Within r²SCAN, Zr6C4As (space group Cmcm) is found to have a mean Zr Bader volume of 13.4 Å³, a mean C Bader volume of 15.1 Å³ and a mean As Bader volume of 25.5 Å³.